Calculated properties

crystal  space group  functional  remark  result
orthorhombic BaCaSi  Pnma, orthorhombic  DFT-HSE06  -  theoretical smallest valence-to-conduction band gap at the same k-point 0.674 eV
tetragonal InPO$_4$  I4$_1$/amd, tetragonal  PET-OMAD-S (machine-learned potential)  -  elastic tensor component C$_{44}$ 67.90 GPa; Hill-averaged Poisson ratio 0.317; polycrystalline longitudinal elastic wave velocity v$_l$ 6.657 km/s; polycrystalline transverse sound velocity 3.449 km/s; θ$_D$^el 515.5 K
tetragonal Cs$_2$K$_2$AuCl$_3$  P4/mmm, tetragonal  DFT-PBEsol  -  ε$_∞$ (isotropic average) 2.803; directionally averaged long-wavelength refractive index 1.674; birefringence (n$_e$ − n$_o$) 0.070
tetragonal BaEu$_4$Y  P4/mmm, tetragonal  DFT-PBEsol  without LO-TO splitting  ω$_{max}$(Γ) 109 cm-1
monoclinic ZnMoS$_4$  P2/c, monoclinic  DFT-PBEsol  -  Voigt–Reuss–Hill shear modulus 14.25 GPa; Young's modulus E in the Hill approximation 35.96 GPa; Hill-averaged Poisson ratio 0.261; polycrystalline longitudinal elastic wave velocity v$_l$ 3.320 km/s; polycrystalline transverse sound velocity 1.887 km/s; θ$_D$^el 230.0 K
W2Ti4C5Si  P3m1  PET-OMat-S (machine-learned potential)  -  minimum optical phonon frequency ω$_{min}$ at the Γ point (imaginary modes negative) 44.04 cm-1
trigonal MgNi$_3$Ag$_2$  P$\bar{3}$m1, trigonal  DFT-r2SCAN  -  minimum optical phonon frequency ω$_{min}$ at the Γ point (imaginary modes negative) 94.86 cm-1
triclinic KB$_3$S$_5$  P1, triclinic  r2SCAN+D3(BJ)  -  formation energy -0.81 eV per atom